DFT results

Within RPA+ on HSE06's orbitals, Zrᵢ migration in ordered zinc-blende GeSi (charge state 0, unpaired electrons: 2) (remark: The program warned of gap_may_close) is found to have a barrier to long-range migration in 3D of 2.17 eV.

Asᵢ migration in zinc-blende BN (charge state -1) was studied in HSE06 (remark: this method missed its lab check), where its barrier to long-range migration in 3D equals 6.89 eV.

Pdᵢ migration in zinc-blende SZn (charge state 0) was studied in HSE06 (remark: this method missed its lab check), where its barrier to long-range migration in 3D equals 0.44 eV.

Feᵢ migration in α-quartz O₂Si (charge state +1, unpaired electrons: 3) was studied in HSE06 (remark: this method missed its lab check), where its diffusion barrier along [0 0 1] equals 0.13 eV.

Ti-vacancy-assisted migration of Ti-site Mo in hcp Ti (space group P6₃/mmc) was studied in r2SCAN, where its E_mig for 3D diffusion equals 0.41 eV, its highest saddle-point energy for solute jumps equals 0.41 eV, its diffusional activation energy equals 2.59 eV, its vacancy formation energy E_f equals 2.34 eV and its impurity-vacancy binding energy (positive for attraction) equals 0.16 eV. Experiment gives Ti (β, Im-3m) an activation energy of diffusion of 2.2246 eV (for Mo, above about 1200 C, radioactive tracer).

Within r2SCAN on a learned potential's paths, La diffusion via vacancies in lanthanum palladium arsenide (LaPdAs) (space group P6₃/mmc) (path: the easiest) is found to have a diffusion barrier of 2.36 eV.

Within r2SCAN, Pdᵢ migration in corundum Al₂O₃ (space group R3̄c) (charge state 0) is found to have a migration energy barrier Em parallel to the (0 0 1) plane of 1.61 eV and a 3D migration energy Em (upper bound) of 1.98 eV.

Within r2SCAN, La-vacancy-assisted migration of La-site Y in hexagonal La₂O₃ (space group P3̄m1) (charge state -3) is found to have a migration energy barrier Em parallel to the (0 0 1) plane of 1.92 eV, a highest saddle-point energy for solute jumps of 1.92 eV and a 3D migration energy Em (upper bound) of 2.08 eV.

Within CCSD(T) embedded in RPA+, Hᵢ migration in tetragonal OSn (charge state +1) (remark: this method missed its lab check) is found to have an energy barrier for diffusion within the (0 0 1) plane of 0.49 eV.

Moᵢ migration in rutile O₂Sn (charge state +3, unpaired electrons: 3) was studied in RPA+ on r2SCAN's orbitals (remark: At the lowest form or the saddle a carrier is only weakly bound, and spreads over much of the supercell; If the spin changes on the way, to 1 unpaired electrons, the barrier in r2SCAN could be as low as 1.38 eV; If the spin changes on the way, to 1 unpaired electrons, the barrier in HSE06 could be as low as 1.51 eV; r2SCAN's gap at that k-point is only 0.22 eV in one structure, and the RPA is unsure at small gaps; r2SCAN's own value at that k-point differs by 0.91 eV from that with the cell's usual sampling, so the defect's levels disperse or its state differs; this method missed its lab check), where its diffusion barrier along [1 0 0] equals 1.88 eV.

Co migration by the interstitial mechanism in TiO2 (space group P42/mnm) (rutile, charge +3) was studied in r2SCAN (remark: 1 of the search's elastic bands or relaxations gave no result, which could hide a lower path; The test that the top is a first-order saddle didn't settle; At the highest saddle the closed shell isn't the lowest electronic state; If the spin changes on the way, to 2 unpaired electrons, the barrier in r2SCAN could be as low as 1.09 eV; If the spin changes on the way, to 2 unpaired electrons, the barrier in HSE06 could be as low as 0.88 eV; If the spin changes on the way, to 4 unpaired electrons, the barrier in r2SCAN in the smaller cell could be as low as 1.37 eV), where its migration energy barrier along the [0 0 1] direction equals 2.44 eV and its 3D migration energy Em (upper bound) equals 2.74 eV.

Within r2SCAN, S diffusion via vacancies in rock-salt BaS (charge state +2) (remark: not checked against measurements) is found to have a single-hop diffusion barrier at the shortest hop distance of 4.54 Å of 1.52 eV.

Crᵢ migration in Ge (charge state +1, unpaired electrons: 5) was studied in RPA+ on r2SCAN's orbitals, where its barrier to long-range migration in 3D equals 0.40 eV.

Within r2SCAN+rVV10 on a learned potential's paths, Niᵢ migration in Ni₂SbTe₂ (space group P6₃/mmc) (path: the easiest) is found to have a diffusion barrier of 1.11 eV.

Within CCSD(T) embedded in RPA+, Cl migration by the interstitial mechanism in MgO (rock-salt, charge -1) (remark: this method missed its lab check) is found to have a barrier to long-range migration in 3D of 0.98 eV.

In migration by the interstitial mechanism in ZnO (wurtzite, charge +3) was studied in HSE06 (remark: r2SCAN's barrier changed by +0.34 eV from the smaller supercell to the larger, so it may not be converged in the cell's size; this method missed its lab check), where its energy barrier for diffusion within the (0 0 1) plane equals 1.46 eV.